Q: What does PET-OMat-S (machine-learned potential) give for a (001)-oriented surface of Ir2Ni (Pnma) (11.8 Å film)?
A: The surface energy γ is 2.30 J/m2.

Q: What does r2SCAN give for a (110)-oriented surface of Pt2Pd (I4/mmm) (5.9 Å film)?
A: The surface energy γ is 1.98 J/m2.

Q: What does PBEsol give for the (110) surface of NbRhSb (F-43m) (8.7 Å film)?
A: The surface energy γ is 1.18 J/m2.

Task: estimate the HSE06 result for a (10-11)-oriented surface of Zr3O2 (R-3c) (11.5 Å film) (remark: doubtful: it includes the strain energy of another functional's geometry).
Answer: surface energy γ 1.75 J/m2

Task: estimate the HSE06 result for a (10-10)-oriented surface of Sc2Pd4ZnIn (R-3m) (6.5 Å film) (remark: doubtful: it includes the strain energy of another functional's geometry).
Answer: surface energy γ 1.43 J/m2

Q: What does PET-OMat-S (machine-learned potential) give for a (001)-oriented surface of VNi (P4/nmm) (10.8 Å film)?
A: The surface energy γ is 3.14 J/m2.

Task: estimate the r2SCAN+SOC result for a (0001)-oriented surface of PdAu12In6 (R-3) (8.0 Å film).
Answer: surface energy γ 0.54 J/m2

Q: What does PET-OMAD-S (machine-learned potential) give for a (101)-oriented surface of CaTaIr (P4/nmm) (15.0 Å film)?
A: The surface energy γ is 1.53 J/m2.

Task: estimate the PET-OMat-S (machine-learned potential) result for the (11-20) surface of TaWMo2C4 (P3m1) (7.3 Å film).
Answer: surface energy γ 3.29 J/m2

Task: estimate the vdW-DF-cx result for a (110)-oriented surface of Ta5Nb4Pt (P4/mmm) (9.3 Å film) (remark: doubtful: it includes the strain energy of another functional's geometry).
Answer: surface energy γ 2.72 J/m2

Task: estimate the HSE06 result for a (001)-oriented surface of K2MgH4 (I4/mmm) (13.4 Å film).
Answer: surface energy γ 0.12 J/m2

Task: estimate the PBEsol result for the (100) surface of Zr4IrGa (I422) (9.9 Å film).
Answer: surface energy γ 2.12 J/m2

Q: What does PET-OMat-S (machine-learned potential) give for the (010) surface of InGa4Al (C2/m) (9.6 Å film)?
A: The surface energy γ is 0.39 J/m2.

Q: What does r2SCAN give for a (10-10)-oriented surface of Pd5Sn (R32) (5.5 Å film)?
A: The surface energy γ is 1.60 J/m2.

Q: What does r2SCAN give for a (110)-oriented surface of RhPtPd2Ga2 (Pmc21) (7.2 Å film)?
A: The surface energy γ is 1.82 J/m2.

Q: What does LDA give for a (110)-oriented surface of In2AsSb (I-42d) (11.2 Å film) (remark: doubtful: it includes the strain energy of another functional's geometry)?
A: The surface energy γ is 0.58 J/m2.

Q: What does r2SCAN+SOC give for a (001)-oriented surface of ZrTa5Ru6 (P2/m) (6.8 Å film) (remark: doubtful: it includes the strain energy of another functional's geometry)?
A: The surface energy γ is 2.36 J/m2.

Q: What does optB88-vdW give for a (001)-oriented surface of TiVGe (I4/mmm) (20.8 Å film) (remark: doubtful: it includes the strain energy of another functional's geometry)?
A: The surface energy γ is 1.80 J/m2.

Task: estimate the PET-OMat-S (machine-learned potential) result for the (10-10) surface of Zn3SeTe2 (P63mc) (7.2 Å film).
Answer: surface energy γ 0.20 J/m2

Q: What does PET-OMAD-S (machine-learned potential) give for a (110)-oriented surface of Mg2Sc2Cu (I4/mmm) (9.2 Å film)?
A: The surface energy γ is 1.05 J/m2.

Q: What does HSE06 give for a (010)-oriented surface of Y6Au5Sn (Cmmm) (15.2 Å film) (remark: doubtful: it includes the strain energy of another functional's geometry)?
A: The surface energy γ is 1.00 J/m2.

Task: estimate the r2SCAN+D3(BJ) result for a (11-20)-oriented surface of Ti2ZrMoC4 (R3m) (7.8 Å film).
Answer: surface energy γ 3.64 J/m2

Task: estimate the r2SCAN result for a (110)-oriented surface of SrCaGa2 (Amm2) (9.1 Å film) (remark: doubtful: it includes the strain energy of another functional's geometry).
Answer: surface energy γ 0.69 J/m2

Task: estimate the SevenNet-l3i5 (machine-learned potential) result for the (001) surface of η-AuSn4 (Ccce) (6.5 Å film).
Answer: surface energy γ 0.26 J/m2